Within strained cells' stresses (r²SCAN), actinium phosphide (Fm3̄m) (temperature: 300, bands: hse06, carriers: electrons, doping: 19) is found to have an input longitudinal modulus for the AMSET calculation of 129 GPa.
SnGeTe₂ (P2₁/m) was studied in strained cells' stresses (r²SCAN+rVV10), where its input longitudinal modulus for the AMSET calculation equals 46 GPa.